Simulation summary

According to LDA, MgNbIrNi (F-43m, no. 216) has a lowest zone-center optical phonon frequency (negative if imaginary) of 116.9 cm-1.
According to TM, ZrNb2Mn (Immm, no. 71) has an average DOS within approximately ±0.2 eV of the Fermi level of 0.787 states/eV per atom and a Fermi-surface average of v_F of 4.038 10⁵ m/s.
At the SCAN+rVV10 level, SrY3Zn2 (P4/mmm, no. 123) shows an average DOS within approximately ±0.2 eV of the Fermi level of 1.302 states/eV per atom.
According to r2SCAN+D3(BJ), AcF2I (P-3m1, no. 164) (uniaxially strained by -2.4% along [1-100], zero transverse strain) has an elastic strain energy of 5.100 meV atom⁻¹ and a uniaxial stress (tension positive) of -2.910 GPa.
At the PBEsol level, LiCdPO4 (I-4, no. 82) shows a formation energy per atom of -2.09 eV/atom.
At the PBEsol level, In2PSb (R3m, no. 160) (remark: without LO-TO splitting) shows a maximum zone-center phonon frequency (no LO-TO splitting) of 305 cm-1.
According to r2SCAN+D3(BJ), TiPt2Se6 (P-3m1, no. 164) has a lowest zone-center optical phonon frequency (negative if imaginary) of 24.71 cm-1.
At the LDA level, MgZr3N (Pm-3m) shows a VRH Poisson's ratio of 0.280, a polycrystalline longitudinal sound velocity of 6.399 km s⁻¹, a transverse sound velocity v_t of the polycrystalline aggregate of 3.535 km s⁻¹ and a Θ_D (elastic) of 451.1 K.